When Cd replacing Tl in tetragonal Cs2TlVSe4 (I-42m) (on 1 of 4 sublattice sites) is calculated with PBEsol+DMFT, the maximum long-time d-shell magnetic moment in the paramagnetic phase is 0.573 μB and the instantaneous d-shell moment (maximum over sites) is 1.792 μB.

When the (010) surface of HfIrAl2 (Cmcm) (14.3 Å film) is calculated with DFT (r2SCAN), the workfunction is 3.64 eV.

We ran HSE12 on the (010) surface of orthorhombic BaHOCl (Pnma) (9.5 Å slab) and found that its CBM depth below vacuum is 0.88 eV.

When the (010) surface of monoclinic LiFeAl2O6 (C2/m) (12.6 Å slab) is calculated with DFT (r2SCAN) (remark: not the ground state), the magnetic moment per atom is 0.30 μ_B/atom.

When Al replacing Sn (6-fold site) in monoclinic Ni3Sn2 (C2/m) (on 1 of 12 sublattice sites) is calculated with DFT (r2SCAN), the substitutional energy is -0.63 eV.

When monoclinic TaSn2S2Se4 (C2/m) is calculated with r²SCAN+D3(BJ), the mean atomic volume is 24.4 A^3/atom.

When triclinic TaGaOBr3Cl (P1) is calculated with M05, the computed energy band gap is 3.23 eV.

We ran DFT (r2SCAN) on a neutral Co-site vacancy (next to 11 Co and 1 V) in tetragonal VCo8 (I4/mmm) (supercell size: 27 atoms) (remark: doubtful) and found that its near-Fermi-level density of states (DOS, window half-width ≈ 0.4 eV) is 0.784 states/eV per atom, its electron spin polarization in an energy window around EF is -59.04 %, its total magnetization of the cell is 33.45 μB and its largest atomic spin magnetic moment is 1.833 μB.

When the (110) surface of tetragonal Hf2TaAu (P4/mmm) (9.5 Å slab) is calculated with hybrid DFT (HSE06), the workfunction is 4.17 eV.

When monoclinic Co2ZrTi2Ge4 (C2/m) is calculated with r²SCAN+rVV10 (remark: doubtful: it includes the strain energy of another functional's geometry), the excess enthalpy over a mechanical mixture of C2/m Co2Ti3Ge4 and C2/m Co2Zr3Ge4 is -26.98 meV per atom.

We ran PET-MAD-S 1.6 (machine-learned potential) on the (010) surface of orthorhombic TaRu6Ga5 (Cmmm) (6.4 Å slab) and found that its surface energy is 1.97 J m⁻².

We ran MS1 on Sn replacing Cu in β-PdCu (on 1 of 16 sublattice sites) (remark: doubtful: it includes the strain energy of another functional's geometry) and found that its substitutional energy is -2.18 eV.

When tetragonal CuC4N6 (P4_2/mnm) is calculated with HSEsol, the computed energy band gap is 3.42 eV.

We ran PBEsol+DMFT on tetragonal Hf4CoAg (P4/mmm) and found that its maximum long-time d-shell magnetic moment in the paramagnetic phase is 0.533 μB and its instantaneous d-shell moment (maximum over sites) is 1.508 μB.

When the (010) surface of rhombohedral MgHg4Te5 (R3m) (9.2 Å slab) is calculated with optPBE-vdW, the computed energy band gap is 0.89 eV.

When the (010) surface of monoclinic La3Ga2Ge4 (C2/m) (8.5 Å slab) is calculated with HISS (remark: doubtful: it includes the strain energy of another functional's geometry), the surface energy is 0.77 J m⁻².

When a neutral La vacancy (site 1 of 2) in SrLa2HfO6 (R3) (40-atom cell) is calculated with hybrid DFT (HSE06), the computed largest gap near EF is 3.256 eV, the computed electronic gap between occupied and empty levels is 2.292 eV, the total magnetization of the cell is 3 μB and the largest atomic spin magnetic moment is 0.580 μB.

We ran TASK on the (001) surface of orthorhombic BaMgS2 (Pnma) (20.7 Å slab) and found that its CBM depth below vacuum is 2.38 eV.

When the (100) surface of orthorhombic Ti7Rh (Immm) (7.7 Å slab) is calculated with hybrid DFT (HSE06), the workfunction is 3.49 eV.

When Mg replacing Li in tetragonal Li2SrSnSe4 (I-42m) (on 1 of 8 sublattice sites) is calculated with r²SCAN+SOC (remark: doubtful: it includes the strain energy of another functional's geometry), the substitutional energy is 1.19 eV.

We ran RS-DDH on trigonal SrMn2F6 (P-31m) and found that its computed largest gap near EF is 7.102 eV, its computed electronic gap between occupied and empty levels is 7.102 eV and its largest atomic spin magnetic moment is 4.481 μB.

We ran vdW-DF on Al substituting for Ge (site 1 of 2) in CuInGe2O6 (R3) (1 in 8) and found that its near-Fermi-level density of states (DOS, window half-width ≈ 0.4 eV) is 0.701 states/eV per atom.

We ran optPBE-vdW on the (001) surface of monoclinic K2OsBr6 (C2/m) (11.9 Å slab) and found that its near-Fermi-level density of states (DOS, window half-width ≈ 0.2 eV) is 0.666 states/eV per atom, its electron spin polarization in an energy window around EF is -99.92 % and its largest atomic spin magnetic moment is 1.426 μB.

We ran DFT (PBEsol) on S replacing Cl (site 1 of 2) in trigonal Li6NCl3 (P-3m1) (on 1 of 12 sublattice sites) (remark: doubtful: the moment doesn't fit the electron count, so bands are partly filled on this k-mesh) and found that its total magnetization of the cell is 0.556 μB and its largest atomic spin magnetic moment is 0.103 μB.

When orthorhombic Cd5S3Te2 (Imm2) is calculated with LMBJ, the harmonic mean of the directional hole effective masses is 0.544 m_e.

We ran PET-OMat-S (machine-learned potential) on a neutral Ti-site vacancy (5-fold site) in hexagonal Ti10Ge3Si3 (P-62m) (supercell size: 32 atoms, reference: pure elements) and found that its defect formation enthalpy ΔHf is 3.09 eV.

We ran PET-OMat-S (machine-learned potential) on trigonal BaAlSnH (P3m1) and found that its mean atomic volume is 24.7 A^3/atom.

When monoclinic LaYNi2O5 (Pm) is calculated with PET-MAD-S 1.6 (machine-learned potential), the bulk modulus is 142 GPa.

When V4InC2Sb (P-6m2) is calculated with HISS, the near-Fermi-level density of states (DOS, window half-width ≈ 0.2 eV) is 0.365 states/eV per atom.

We ran DFT (r2SCAN) on a neutral Au interstitial in Y2Au2Sn (P42/mnm) (40-atom cell) and found that its near-Fermi-level density of states (DOS, window half-width ≈ 0.4 eV) is 0.420 states/eV per atom.

When trigonal La2Pd3NiGa2 (P3m1) is calculated with DFT (r2SCAN), the near-Fermi-level density of states (DOS, window half-width ≈ 0.4 eV) is 0.573 states/eV per atom.

When a neutral Pd-on-Au antisite in Pd7Au2 (P-31m) (27-atom cell, Au-rich) is calculated with r²SCAN+SOC, the defect formation enthalpy ΔHf is 0.23 eV.